First-principles data

With PBE0-D3(BJ)//ωB97X-D3(BJ), we obtain for the gas-phase dissociative electron attachment e⁻ + Cr(C6H6)(CO)3 → Cr(C6H6)(CO)2⁻ + CO (remark: not checked against measurements; the double hybrid and the other functionals disagree) a 0 K thermochemical limit for the reaction of 1.03 eV.
Calculations on loss of neutral Me-amd from Pd(OH)(Me-amd) by dissociative electron attachment in the gas phase, forming Pd(OH)⁻ (Me-amd: N,N'-dimethylacetamidinato) with B2GP-PLYP-D3(BJ)//ωB97X-D3(BJ) (remark: not checked against measurements) yield a 0 K thermochemical limit for the reaction of 1.48 eV.
With r²SCAN-D4//ωB97X-D3(BJ), we obtain for the gas-phase ion-pair formation e⁻ + Ti(NMe2) → Ti⁻ + NMe2⁺ (rearranged) + e⁻ (remark: not checked against measurements; a ground state's spin is unsure) a 0 K thermochemical limit for the reaction of 8.63 eV.
Calculations on the gas-phase ion-pair formation e⁻ + ZrCp(NH2)2 → ZrCp(NH2)⁺ + NH2⁻ + e⁻ with CCSD(T)//ωB97X-D3(BJ) (remark: not checked against measurements) yield a 0 K thermochemical limit for the reaction of 9.47 eV.